Calculated properties

SiO2 film on the Si(001) substrate in model 2, Si atom (bonded to 4 Si at 2.33 to 2.44 Å; 1.3 Å from the defect's centre; 1.5 Å into the Si from the interface) at an O vacancy (charge 0; 0.9 Å into the Si from the interface) in a stack
functional: r2SCAN ΔSCF on HSE06 geometries
remark: atoms' shifts narrowly missed their lab check; one small model of the interface; the frozen core made Si's shifts 12% too large in test molecules
core-level Si 2p binding-energy shift (relative to the mean line inside the Si without the defect): -0.17 eV